First-principles data

* FeNiIr (space group Imm2): DFT-r2SCAN field gradient Vzz (Fe) -2.78 ×10²¹ V/m², field gradient's asymmetry (Fe) 0.94, field gradient Vzz (Ni) -2.29 ×10²¹ V/m², field gradient's asymmetry (Ni) 0.42, quadrupole coupling size (Ni) 8.95 MHz, highest NQR line (Ni) 4.60 MHz
* GeLaRhY (space group Amm2): DFT-r2SCAN formation energy -0.9 eV per atom
* Pd6Pt5Sn (space group Cmmm): DFT-r2SCAN states at the Fermi level 1.04 per eV per atom
* KSrCdBr5 (space group C2/c): r2SCAN+rVV10 shifted to the HSE06 gap onset of direct absorption at 1 per μm 4.64 eV, calculated onset above band gap 0.08 eV, onset of direct absorption at 10 per μm 5.29 eV, direct absorption at 589 nm 0.00 per μm, efficiency of an ideal solar cell 0.5 μm thick by direct absorption 0.0 %
* SrRuO3 (monostrontium ruthenate) (space group I4/mcm): DFT-r2SCAN mean spins with what they induce (Ru) 2 μB
* F6In2Si (space group Fm-3m): DFT-r2SCAN distance to the next valence band 0.00 eV
* LaMgO6Re (space group P312): DFT-r2SCAN calculated least direct gap with spin-orbit coupling 2.46 eV
* half-Heusler PdSbSc: DFT-r2SCAN electron effective mass 0.75 electron masses